Pb$_{3}$Si$_{5}$ (P3m1, trigonal), +1.5% [11$\bar{2}$0]/[1$\bar{1}$00] shear strain / DFT-LDA / DOS within ~0.2 eV of E$_{F}$: 0.264 states/eV per atom / energy difference ΔE with respect to the unstrained lattice: 0.336 meV per atom / stress in shear: 0.373 GPa